First-principles data

Formula, System, Theory, Remark, Energy of the final state with respect to the neutral dangling bond plus free HCl [eV]
Si_2O≡Si dangling bond near the Si(001)/HfO2 interface, "0.4 Å into the Si from interface 1, the upper (001) face of Si against HfO2, total charge 0, reaction: Si• + HCl → Si-Cl + H", HISS, "one path at one site in one model; the released atom ends up bonded, not free; an end point may not be fully relaxed; the path dips below its end; the products have a lower arrangement; not checked against measurements", 0.37